Simulation summary

FeInGaAlO6 (space group P3m1) / r2SCAN+U / largest local moment 3.74 μB / saturation magnetization 0.00 T / E(lowest non-FM order) − E(FM) -262 meV per magnetic atom
Pd₇In₅ (space group Immm) / r2SCAN / shear modulus G 29 GPa / E-modulus 81 GPa
Sr₃VO₅ (space group Imma) / r2SCAN+U / ΔEf -2.92 eV per atom
Li₂Sc₃AsS₄ (space group R-3m) / HSE06 / calculated direct band gap 1.95 eV
MnSeO3 (space group Pnma) / r2SCAN+U / weak ferromagnetic magnetization μ_0M 5.4 mT
ScNi₂Pd₄ (space group Cmmm) / r2SCAN / mass density 9.84 g/cm^3 / energy relative to the most stable decomposition products 44 meV atom⁻¹ / E_coh 4.71 eV per atom / total density of states (TDOS) at EF 0.62 per eV per atom
Co3NiAlSi3 (space group R3) / r2SCAN / ΔEf -0.50 eV per atom
TiWS₄ (space group P-3m1) / r2SCAN+rVV10 / magnetic moment per atom 0.00 μB/atom
YCo (space group Pnma) / r2SCAN / incompressibility 67 GPa
Mg₂CoRh₅B₂ (space group P4/mbm) / r2SCAN / magnetic moment per atom 0.32 μB/atom
ZnScO2 (space group R3m) / r2SCAN / mass density 4.74 g/cm^3 / energy relative to the most stable decomposition products 79 meV atom⁻¹ / E_coh 5.54 eV per atom / total density of states (TDOS) at EF 0.03 per eV per atom
La₁₂V₆Sn (space group R-3) / r2SCAN / magnetic moment per atom 0.00 μB/atom
ZrFeBi (space group F-43m) / r2SCAN / shear modulus G 57 GPa / E-modulus 142 GPa
Na₂ZrS₃ (space group C2/m) / HSE06 / ΔEf -1.63 eV per atom
FeNbO₂F₄ (space group P1) / r2SCAN+U+rVV10 / volume per atom 13.1 Å^3/atom
LiCa₂CuSeS₂ (space group R-3m) / r2SCAN / mass density 3.45 g/cm^3 / energy relative to the most stable decomposition products 22 meV atom⁻¹ / E_coh 4.31 eV per atom